DFT results

tetragonal Hf₂VC₃ (001) surface [I4/mmm], 13.3 Å thin film | r²SCAN+SOC | density of electronic states g(E) within roughly 0.2 eV on either side of the Fermi level 0.289 states/eV per atom
CrRu3 [Pmmn] | optB88-vdW | density of electronic states g(E) within roughly 0.2 eV on either side of the Fermi level 1.005 states/eV per atom
YTi2S4I [P4/mmm], (101) surface, 12.4 Å film | DFT-LDA | density of electronic states g(E) within roughly 0.2 eV on either side of the Fermi level 0.552 states/eV per atom
trigonal La₆RhCo₂ [P3̄1m] | DFT (r2SCAN) | density of electronic states g(E) within roughly 0.2 eV on either side of the Fermi level 0.873 states/eV per atom
tetragonal ordered Mg₀.₅Zn₀.₅La (110) surface [P4/mmm], 8.0 Å thin film | DFT (r2SCAN) (remark: doubtful) | density of electronic states g(E) within roughly 0.2 eV on either side of the Fermi level 0.961 states/eV per atom
tetragonal Au₄Si (110) surface [I4̄2m], 12.0 Å thin film | DFT (PBEsol) | density of electronic states g(E) within roughly 0.2 eV on either side of the Fermi level 0.169 states/eV per atom
NbW [Cmmm], (010) surface, 6.8 Å film | DFT (PBEsol) | density of electronic states g(E) within roughly 0.2 eV on either side of the Fermi level 0.999 states/eV per atom
trigonal Ba₂YS₃ (101̄0) surface [P3̄m1], 14.4 Å thin film | r²SCAN+rVV10 | density of electronic states g(E) within roughly 0.2 eV on either side of the Fermi level 0.295 states/eV per atom
MoNi₂, (001) thin film, thickness ≈ 11 Å | DFT (PBEsol) | density of electronic states g(E) within roughly 0.2 eV on either side of the Fermi level 1.056 states/eV per atom
hexagonal TiCu₂ (101̄0) surface [P6₃/mmc], 12.5 Å thin film | DFT (PBEsol) | density of electronic states g(E) within roughly 0.2 eV on either side of the Fermi level 1.073 states/eV per atom | electron spin polarization in an energy window around EF 17.08 % | highest spin moment of any atom 0.900 μB
Sc₆SiSe₅, (010) thin film, slab thickness ca. 12 Å, Miller indices {110} in the underlying cubic lattice, Y substitution at the outermost Sc positions | MS-PBEl | density of electronic states g(E) within roughly 0.2 eV on either side of the Fermi level 0.513 states/eV per atom
Sc6Zr2O [C2/m], (100) surface, 5.8 Å film | hybrid DFT (HSE06) | density of electronic states g(E) within roughly 0.2 eV on either side of the Fermi level 0.710 states/eV per atom
monoclinic YAu₃Ga₂ (100) surface [C2/m], 15.2 Å thin film | hybrid DFT (HSE06) (remark: doubtful) | density of electronic states g(E) within roughly 0.2 eV on either side of the Fermi level 0.300 states/eV per atom
orthorhombic LaPtGa₂Al (100) surface [Imm2], 12.8 Å thin film | BEEF-vdW | density of electronic states g(E) within roughly 0.2 eV on either side of the Fermi level 0.605 states/eV per atom
tetragonal Ti₄CrN₅ (110) surface [I4/mmm], 8.4 Å thin film | HISS (remark: not the ground state) | density of electronic states g(E) within roughly 0.2 eV on either side of the Fermi level 0.178 states/eV per atom | electron spin polarization in an energy window around EF -48.32 % | highest spin moment of any atom 3.244 μB
monoclinic NbW₄Mo (100) surface [C2/m], 7.8 Å thin film | DFT (r2SCAN) | density of electronic states g(E) within roughly 0.2 eV on either side of the Fermi level 0.758 states/eV per atom